We ran harmonic transition-state theory on optB88-vdW//rev-vdW-DF2 on loss of one H atom from adsorbed CH3CCH to the surface, forming CH3CC* and H*, on Si-terminated Mo5Si3(110) (remark: the same calculation in rev-vdW-DF2 missed its lab check on barriers) and found that its log10 of the forward rate constant in s⁻¹ (200 °C) is -1.6, its log10 of the forward rate constant in s⁻¹ (300 °C) is 1.0, its log10 of the forward rate constant in s⁻¹ (400 °C) is 2.9, its log10 of the backward rate constant in s⁻¹ (300 °C, per site at unit coverages) is 2.1 and its log10 of the reaction probability per collision from the gas (300 °C) is 0.0.

When the adsorbate reaction SiCH3* + H* ⟶ CH4* + Si* on the (110) surface of molybdenum is calculated with harmonic transition-state theory on RPBE//rev-vdW-DF2 (remark: only an estimate, as no saddle converged), the log10 of the forward rate constant in s⁻¹ (200 °C, per site at unit coverages) is -7.4, the log10 of the forward rate constant in s⁻¹ (300 °C, per site at unit coverages) is -4.0, the log10 of the forward rate constant in s⁻¹ (400 °C, per site at unit coverages) is -1.7 and the log10 of the backward rate constant in s⁻¹ (300 °C, per site at unit coverages) is 0.1.

When the decomposition of adsorbed cyclo[CH(SiCl3)CHCHCHCH] to surface-bound cyclopentadienyl and SiCl3 on the silicon-terminated (10-11) face of hexagonal MoSi2 is calculated with harmonic transition-state theory on optB88-vdW//rev-vdW-DF2 (remark: the same calculation in rev-vdW-DF2 missed its lab check on barriers), the log10 of the forward rate constant in s⁻¹ (200 °C) is -5.1, the log10 of the forward rate constant in s⁻¹ (300 °C) is -1.8, the log10 of the forward rate constant in s⁻¹ (400 °C) is 0.6, the log10 of the backward rate constant in s⁻¹ (300 °C, per site at unit coverages) is -0.5 and the log10 of the reaction probability per collision from the gas (300 °C) is -8.3.

We ran harmonic transition-state theory on rev-vdW-DF2 on the reaction Ta(N(CH3)2)2(NH)* → Ta(N(CH3)2)2* + NH* on N-terminated ε-TaN(10-11) (remark: this method missed its lab check on barriers; the saddle has no imaginary mode on a rigid slab; the barrier may be too low, as DFT didn't follow the whole path) and found that its log10 of the forward rate constant in s⁻¹ (200 °C) is 0.0, its log10 of the forward rate constant in s⁻¹ (300 °C) is 2.3, its log10 of the forward rate constant in s⁻¹ (400 °C) is 3.9 and its log10 of the backward rate constant in s⁻¹ (300 °C, per site at unit coverages) is 6.2.

When the reaction CH2CO* → CH2C* + O* on Ni(111) is calculated with harmonic transition-state theory on r2SCAN+rVV10//rev-vdW-DF2 (remark: the same calculation in rev-vdW-DF2 missed its lab check on barriers), the log10 of the forward rate constant in s⁻¹ (200 °C) is 1.6, the log10 of the forward rate constant in s⁻¹ (300 °C) is 3.6, the log10 of the forward rate constant in s⁻¹ (400 °C) is 4.9, the log10 of the backward rate constant in s⁻¹ (300 °C, per site at unit coverages) is -0.2 and the log10 of the reaction probability per collision from the gas (300 °C) is -0.2.

When the bond scission of adsorbed NHNH that gives NHN* and H* on iridium (211) is calculated with harmonic transition-state theory on RPBE//rev-vdW-DF2, the log10 of the forward rate constant in s⁻¹ (200 °C) is 1.2, the log10 of the forward rate constant in s⁻¹ (300 °C) is 3.3, the log10 of the forward rate constant in s⁻¹ (400 °C) is 4.8, the log10 of the backward rate constant in s⁻¹ (300 °C, per site at unit coverages) is 0.7 and the log10 of the reaction probability per collision from the gas (300 °C) is 0.0.

When N(CH3)2 transfer from adsorbed Al(N(CH3)2) to the W(110) surface leaving a bare Al adatom is calculated with harmonic transition-state theory on RPBE//rev-vdW-DF2, the log10 of the forward rate constant in s⁻¹ (200 °C) is 7.4, the log10 of the forward rate constant in s⁻¹ (300 °C) is 8.4, the log10 of the forward rate constant in s⁻¹ (400 °C) is 9.1 and the log10 of the backward rate constant in s⁻¹ (300 °C, per site at unit coverages) is 8.1.

When the dissociation of adsorbed SiHF into adsorbed SiH and F on Si/Ti-terminated C54 TiSi2(131) (a < b < c setting) is calculated with harmonic transition-state theory on RPBE//rev-vdW-DF2 (remark: the saddle is mainly another motion than the bond's breaking), the log10 of the forward rate constant in s⁻¹ (200 °C) is 10.2, the log10 of the forward rate constant in s⁻¹ (300 °C) is 10.6, the log10 of the forward rate constant in s⁻¹ (400 °C) is 10.9 and the log10 of the backward rate constant in s⁻¹ (300 °C, per site at unit coverages) is 4.5.

We ran harmonic transition-state theory on r2SCAN+rVV10//rev-vdW-DF2 on the bond scission of adsorbed CH3CH2I that gives CH2CH2I* and H* on rhodium (111) (remark: the same calculation in rev-vdW-DF2 missed its lab check on barriers; the slab's lower magnetic state isn't used; a reactant or product has no intact minimum; further bonds break past the saddle) and found that its log10 of the forward rate constant in s⁻¹ (200 °C) is 11.7, its log10 of the forward rate constant in s⁻¹ (300 °C) is 11.9, its log10 of the forward rate constant in s⁻¹ (400 °C) is 12.0 and its log10 of the reaction probability per collision from the gas (300 °C) is 0.0.

When the dissociation of adsorbed SiH3Cl into adsorbed SiH3 and Cl on the Ni/Si-terminated NiSi(111) surface is calculated with harmonic transition-state theory on r2SCAN+rVV10//rev-vdW-DF2 (remark: the same calculation in rev-vdW-DF2 missed its lab check on barriers; a lower path, on which other bonds change too, may exist), the log10 of the forward rate constant in s⁻¹ (200 °C) is 7.2, the log10 of the forward rate constant in s⁻¹ (300 °C) is 8.0, the log10 of the forward rate constant in s⁻¹ (400 °C) is 8.6, the log10 of the backward rate constant in s⁻¹ (300 °C, per site at unit coverages) is -4.8 and the log10 of the reaction probability per collision from the gas (300 °C) is -3.9.

We ran harmonic transition-state theory on rev-vdW-DF2 on the elementary step Ni(CO)3* + * → Ni(CO)2* + CO* on Si-terminated NiSi2(111) (remark: this method missed its lab check on barriers; the saddle has no imaginary mode on a rigid slab) and found that its log10 of the forward rate constant in s⁻¹ (200 °C) is 9.5, its log10 of the forward rate constant in s⁻¹ (300 °C) is 10.0, its log10 of the forward rate constant in s⁻¹ (400 °C) is 10.4 and its log10 of the backward rate constant in s⁻¹ (300 °C, per site at unit coverages) is 12.9.

We ran harmonic transition-state theory on r2SCAN+rVV10//rev-vdW-DF2 on CHCO* dissociation to CHC* + O* on O/Ru(0001) with an initial coverage of 11.8 O atoms/nm² (periodic surface cell of 1.02 square nanometres) (remark: the same calculation in rev-vdW-DF2 missed its lab check on clean surfaces' barriers; an adsorbed state may be short-lived) and found that its log10 of the forward rate constant in s⁻¹ (200 °C) is -13.8, its log10 of the forward rate constant in s⁻¹ (300 °C) is -9.4 and its log10 of the forward rate constant in s⁻¹ (400 °C) is -6.2.